Simulation summary

When the 193Ir Mössbauer effect in Eu1 Ir2 P2 in #154 is calculated with DFT-r2SCAN, the ⟨δ⟩ relative to Ir metal is -0.04 mm/s.

We ran DFT-r2SCAN on the 193Ir Mössbauer effect in Cu1 Ir4 Rh5 in #123 and found that its ⟨δ⟩ relative to Ir metal is 0.51 mm/s.

We ran DFT-r2SCAN on the 193Ir Mössbauer effect in Ir2 La1 P1 Sn1 in #129 and found that its ⟨δ⟩ relative to Ir metal is -0.24 mm/s.

When the 193Ir Mössbauer effect in Fe1 Ga2 Ir2 Mg1 Ti2 in #115 is calculated with DFT-r2SCAN, the ⟨δ⟩ relative to Ir metal is 0.73 mm/s.

We ran DFT-r2SCAN on the 193Ir Mössbauer effect in Ir3 Nb1 Ta2 in #74 and found that its ⟨δ⟩ relative to Ir metal is 0.97 mm/s.

We ran DFT-r2SCAN on the 193Ir Mössbauer effect in Ir3 Mg2 Zn3 in #38 and found that its ⟨δ⟩ relative to Ir metal is -0.20 mm/s.

When the 193Ir Mössbauer effect in Ir3 Sc2 Ti1 in #65 is calculated with DFT-r2SCAN, the ⟨δ⟩ relative to Ir metal is 1.29 mm/s.

When the 193Ir Mössbauer effect in Ga1 Ir1 Zr1 in #189 is calculated with DFT-r2SCAN, the ⟨δ⟩ relative to Ir metal is 1.22 mm/s.

We ran DFT-r2SCAN on the 193Ir Mössbauer effect in Fe1 Ir2 in #8 and found that its ⟨δ⟩ relative to Ir metal is 0.40 mm/s.

We ran DFT-r2SCAN on the 193Ir Mössbauer effect in Al3 Ga1 Ir2 Sc2 in #8 and found that its ⟨δ⟩ relative to Ir metal is 1.23 mm/s.

When the 193Ir Mössbauer effect in Cr2 Ir3 V1 in #65 is calculated with DFT-r2SCAN, the ⟨δ⟩ relative to Ir metal is 1.19 mm/s.

When the 193Ir Mössbauer effect in Ir5 Pd1 W2 in #38 is calculated with DFT-r2SCAN, the ⟨δ⟩ relative to Ir metal is 0.42 mm/s.